TeSe2 in P-3m1, electrons | r2SCAN + spin-orbit coupling (remark: The undoped crystal's own electrons and holes change the coefficient by 10 μV/K or more up to 10¹⁸ per cm³ at 300 K, up to 10¹⁹ at 600 K and up to 10²⁰ at 900 K, and the second set's often at heavier doping and lower temperature too. Those values, of which some even have their sign reversed, hang on the gap, and on giving electrons and holes the same relaxation time. r2SCAN usually makes a gap too narrow. HSE06 gives these bands a gap of 0.15 eV) | Seebeck coefficient at 600 K (doping 1e+18 per cm³) 13 μV/K | Seebeck coefficient at 600 K (doping 1e+19 per cm³) -71 μV/K | Seebeck coefficient at 600 K (doping 1e+20 per cm³) -100 μV/K
wolframite-type gallium tantalate in #13, electrons in the conduction band | HSE06 + spin-orbit coupling | Seebeck coefficient at 600 K (doping 1e+18 per cm³) -666 μV/K | Seebeck coefficient at 600 K (doping 1e+19 per cm³) -469 μV/K | Seebeck coefficient at 600 K (doping 1e+20 per cm³) -278 μV/K | Seebeck coefficient at 600 K (doping 1e+21 per cm³) -130 μV/K